Simulation summary

TlO(OH) in Pmn2_1, (110) surface plane by r2SCAN+rVV10 => E_surf 0.9 J m-2